Ge$_4$Bi$_3$InTe$_{10}$ (Pm), neutral vacancy on the tellurium sublattice (site 5 of 10), pure-element reservoirs, 36-atom supercell by rVV10 → E$_{form}$ 1.2 eV
ZnPt$_2$IrSc$_4$ (R$\bar{3}$m), neutral vacancy on the scandium sublattice (8-fold site), pure-element reservoirs, 32-atom supercell by r²SCAN → E$_{form}$ 1.8 eV
CoPTe (Pmn2$_1$), neutral cobalt antisite on the phosphorus site, pure-element reservoirs, 24-atom supercell by PBEsol → E$_{form}$ 2.7 eV
MoTa$_7$ (P$\bar{1}$), neutral carbon interstitial, 32-site supercell, μ_Ta at the Ta-rich limit by HSE06 (remark: doubtful: it includes the strain energy of another functional's geometry) → E$_{form}$ -1.6 eV
dicesium sodium yttrium hexachloride (Fm$\bar{3}$m), neutral vacancy on the chlorine sublattice, pure-element reservoirs, 30-atom supercell by LDA (remark: doubtful: it includes the strain energy of another functional's geometry) → E$_{form}$ 4.9 eV
Ca3LaZn8 (P3), neutral Ca vacancy (next to 3 Ca, 1 La and 12 Zn), 36-atom cell, from the pure elements by LDA (remark: doubtful: it includes the strain energy of another functional's geometry) → E$_{form}$ 1.4 eV
Zn$_4$LaMg$_2$ (I4/mmm), neutral native lanthanum interstitial, pure-element reservoirs, 28-atom supercell by PBEsol → E$_{form}$ 4.9 eV
Ni$_2$Pd$_9$Te (P4/mmm), neutral vacancy on the palladium sublattice (site 4 of 4), pure-element reservoirs, 24-atom supercell by MACE-MPA-0 (machine-learned potential) → E$_{form}$ 0.7 eV
Hf3PdNiAuAl3 (P3, no. 143), neutral interstitial hydrogen atom, 27-atom supercell, referenced to the pure elements by r²SCAN → E$_{form}$ 0.1 eV
Ir$_3$Ca$_2$Si (R$\bar{3}$m), neutral iridium antisite on the silicon site, pure-element reservoirs, 24-atom supercell by BLYP (remark: doubtful: it includes the strain energy of another functional's geometry) → E$_{form}$ 1.0 eV
NiTiBaAs$_2$ (I$\bar{4}$m2), neutral vacancy on the arsenic sublattice, pure-element reservoirs, 25-atom supercell by LDA (remark: doubtful: it includes the strain energy of another functional's geometry) → E$_{form}$ 4.0 eV
Cu$_3$AuCa$_2$Ge$_4$ (P$\bar{4}$m2), neutral copper antisite on the germanium site (site 3 of 3), pure-element reservoirs, 30-atom supercell by PET-OMat-S (machine-learned potential) → E$_{form}$ 0.9 eV
VMoPt14 (P4/mmm), neutral Pt vacancy (site 4 of 5), 32-atom cell, from the pure elements by HSE06 (remark: doubtful: it includes the strain energy of another functional's geometry) → E$_{form}$ 1.6 eV
GaTi$_3$ (Pm$\bar{3}$n), neutral vacancy on the titanium sublattice, 32-site supercell, μ_Ti at the Ti-rich limit by PBEsol → E$_{form}$ 2.0 eV
GaCaLiF$_6$ (P312), neutral oxygen interstitial, pure-element reservoirs, 27-atom supercell by vdW-DF-cx (remark: doubtful: it includes the strain energy of another functional's geometry) → E$_{form}$ 2.2 eV
InLa$_3$O$_3$ (C2/m), neutral vacancy on the lanthanum sublattice (site 1 of 3), pure-element reservoirs, 28-atom supercell by HSE06 (remark: doubtful: it includes the strain energy of another functional's geometry) → E$_{form}$ 3.0 eV
Pt$_5$SiBi (P4/mmm), neutral vacancy on the platinum sublattice (11-fold site), pure-element reservoirs, 28-atom supercell by r2SCAN+SOC (remark: doubtful: it includes the strain energy of another functional's geometry) → E$_{form}$ 0.7 eV
InCu$_2$Pt$_9$ (P4/mmm), neutral vacancy on the platinum sublattice (site 1 of 4), pure-element reservoirs, 24-atom supercell by PBEsol → E$_{form}$ 1.0 eV
ScY$_4$S$_5$ (I4/mmm), neutral vacancy on the sulfur sublattice (next to 1 Sc and 5 Y), pure-element reservoirs, 50-atom supercell by HSE06 (remark: doubtful: it includes the strain energy of another functional's geometry) → E$_{form}$ 4.2 eV
Ga$_3$NiRh$_2$ (P4/mmm), neutral rhodium antisite on the nickel site, pure-element reservoirs, 24-atom supercell by PBEsol → E$_{form}$ -0.5 eV
Cu$_2$LaGeSi (I4mm), neutral copper antisite on the lanthanum site, pure-element reservoirs, 25-atom supercell by r2SCAN+SOC (remark: doubtful: it includes the strain energy of another functional's geometry) → E$_{form}$ 5.0 eV
Cd4Zn4S5Te3 (P3m1), neutral Te vacancy (next to 4 Zn), 48-atom cell, from the pure elements by vdW-DF2 (remark: doubtful: it includes the strain energy of another functional's geometry) → E$_{form}$ 1.5 eV
Mg$_4$BaGe$_2$Si (P4/mmm), neutral vacancy on the germanium sublattice, pure-element reservoirs, 32-atom supercell by LDA (remark: doubtful: it includes the strain energy of another functional's geometry) → E$_{form}$ 1.9 eV
AgRh$_2$Se$_4$ (I4$_1$/amd), neutral silver antisite on the rhodium site, pure-element reservoirs, 28-atom supercell by SCAN+rVV10 (remark: doubtful: it includes the strain energy of another functional's geometry) → E$_{form}$ 1.8 eV
Al$_4$Cu$_2$Ni (I4/mmm), neutral vacancy on the copper sublattice, pure-element reservoirs, 28-atom supercell by r2SCAN+rVV10 (remark: doubtful: it includes the strain energy of another functional's geometry) → E$_{form}$ 0.5 eV
GaIn$_7$AsSb$_7$ (Cm), neutral vacancy on the antimony sublattice (site 5 of 7), pure-element reservoirs, 48-atom supercell by LDA (remark: doubtful: it includes the strain energy of another functional's geometry) → E$_{form}$ 2.5 eV
V$_2$HfSrO$_8$ (P$\bar{3}$m1), neutral vacancy on the oxygen sublattice (1-fold site), pure-element reservoirs, 36-atom supercell by r2SCAN+D3(BJ)-ATM → E$_{form}$ 4.8 eV
Cu$_3$AgCo (R3m), neutral vacancy on the copper sublattice (next to 3 Ag and 9 Cu), pure-element reservoirs, 35-atom supercell by vdW-DF2 (remark: doubtful: it includes the strain energy of another functional's geometry) → E$_{form}$ 0.0 eV
Mg2Hf2Pt3 (R3m), neutral Pt vacancy (site 1 of 3), 28-atom cell, from the pure elements by PBEsol → E$_{form}$ 3.8 eV
MoWS$_2$Te$_2$ (Pm), neutral tungsten antisite on the molybdenum site (site 1 of 2), pure-element reservoirs, 24-atom supercell by HSE06 (remark: doubtful: it includes the strain energy of another functional's geometry) → E$_{form}$ 0.4 eV
Zn$_2$AuCaGe (I4mm), neutral calcium antisite on the gold site, pure-element reservoirs, 25-atom supercell by HSE06 (remark: doubtful: it includes the strain energy of another functional's geometry) → E$_{form}$ 2.3 eV
Ni$_5$Mn$_2$Ge (Pbam), neutral nickel antisite on the germanium site, pure-element reservoirs, 32-atom supercell by BEEF-vdW (remark: doubtful: it includes the strain energy of another functional's geometry) → E$_{form}$ 0.1 eV